compound; system; functional; remark; result
pristine TiN(100) against an amorphous Al2O3 surface carrying 7.2 OH groups per nm²; "initial uptake of bis(tert-butylimido)bis(dimethylamido)molybdenum after the inhibitor 3-hexyne (100 Pa; a full layer wherever it stays), 10 Pa precursor partial pressure"; transition-state theory on r²SCAN+rVV10 (no better than guessing on published processes); "this method missed its lab check on sticking probabilities; first steps on ideal surfaces, not a film's selectivity; one patch of a glass that a learned potential made; the slab has a lower form; this approach missed its lab check on selectivity; uptake on TiN(100) is rough"; log10 of the uptake rate on TiN(100) over that on Al2O3 (150 °C) -28.6
the aqueous conversion of [CoF3(H2O)2]⁻ (trigonal bipyramidal, quartet) to [CoF3(H2O)]⁻ (tetrahedral, quartet); balanced by liquid water; ωB97M-V/SMD//B3LYP-D4 with no outer waters; not checked against measurements; standard Gibbs energy change at 25 °C -8.8 kJ/mol
loss of one H atom from adsorbed CH2CHCH to the Rh(211) surface, leaving CHCHCH* and H*; -; harmonic transition-state theory on optB88-vdW//rev-vdW-DF2; the same calculation in rev-vdW-DF2 missed its lab check on barriers; "log10 of the forward rate constant in s⁻¹ (200 °C) 8.3; log10 of the forward rate constant in s⁻¹ (300 °C) 9.2; log10 of the forward rate constant in s⁻¹ (400 °C) 9.7; log10 of the backward rate constant in s⁻¹ (300 °C, per site at unit coverages) 6.3"
the gas-phase reaction Ir(acac)(chd) → Ir(chd) + acac; acac: acetylacetonato, chd: 1,3-cyclohexadiene; a collision-limit estimate on r²SCAN-D4//PBE0-D3(BJ); not checked against measurements; "log10 of an upper bound on the high-pressure rate constant in s⁻¹ (200 °C) -32.9; log10 of an upper bound on the high-pressure rate constant in s⁻¹ (300 °C) -23.4; log10 of an upper bound on the high-pressure rate constant in s⁻¹ (400 °C) -16.7"
a Si dangling bond (backed by three Si) near the interface of SiO2 on Si(001); 0.7 Å into the Si from interface 2, total charge 0, reaction: Si-H → bare Si + H on a nearby anion; RPBE + transition-state theory with a kT/h prefactor; "one path at one site in one model; the same calculation in HSE06 missed its lab check"; "log10 of the zero-point-corrected forward rate per second (at 125 °C) -14.4; log10 of the zero-point-corrected forward rate per second (at 400 °C) -3.0"
dissociation of adsorbed SiH2Br2 into SiHBr2* and H* on Si-terminated t-WSi2(112) (tetragonal); -; r²SCAN+rVV10//rev-vdW-DF2; the same calculation in rev-vdW-DF2 missed its lab check; "activation barrier from the adsorbed reactant 0.49 eV; energy of the transition state relative to the gas-phase reactant 0.01 eV"
the gas-phase dissociative electron attachment e⁻ + GeMe3(vinyl) → GeMe2(vinyl) + CH3⁻; -; ωB97M-V//ωB97X-D3(BJ); not checked against measurements; thermochemical threshold energy at 0 K 3.33 eV
amorphous InGaZnO4 generated with a cooling rate of 3 K/ps; "O atom (bonded to 2 In, 1 Ga and 1 Zn; 3.58 Å from the defect) at interstitial H (charge -1; as a hydroxyl; nearest metals Ga at 2.2 Å, In at 2.5 Å, Zn at 2.6 Å, Ga at 2.7 Å and Ga at 2.8 Å)"; DFT-r2SCAN; "not checked against measurements; a learned potential made the glass; it may ionize in a larger cell; metals trap two of the electrons, and in HSE06 such forms are almost never as stable as charge +1; includes a lasting rearrangement of the glass; without the cell's charged background, about 0.2 eV higher per unit of positive charge; with the core hole its sign may differ"; "initial-state O 1s binding-energy shift (relative to its element's mean in the defect-free film) -0.29 eV; initial-state O 1s binding-energy shift (relative to the same atom without the defect) -0.07 eV"